DFT results

According to LDA, Zr$_3$CN$_2$ [C2/m] (C2/m atomic arrangement with 56% mixed pairs) (remark: doubtful: it includes the strain energy of another functional's geometry) has an E − E(C2/m order, 50% unlike pairs) of -0.980 meV atom⁻¹.
According to GGA-PBE, TaNbAl$_6$ [C2] (remark: doubtful: it includes the strain energy of another functional's geometry) has an E − E(C2/m order, 50% unlike pairs) of -0.105 meV atom⁻¹.
According to r²SCAN, Ta2Nb4C3 [C2/m] (C2/m order with 39% unlike pairs) (remark: doubtful: it includes the strain energy of another functional's geometry) has an E − E(C2/m order, 50% unlike pairs) of 0.677 meV atom⁻¹.